First-principles data

RbLiMgO2 [C2/m] | evGW0 from r²SCAN | E_g^dir (evGW₀) 6.62 eV